Calculated properties

formula, symmetry, system, theory, result
Al2Ta, P6/mmm, keeping the ZrAl2 lattice, rSCAN, mean density of states in a window of roughly ±0.2 eV centred on E_F 0.993 states/eV per atom; mean carrier speed at the Fermi energy 3.698 10⁵ m/s
InCuRu, P4/nmm, -, vdW-DF-cx, mean density of states in a window of roughly ±0.2 eV centred on E_F 0.642 states/eV per atom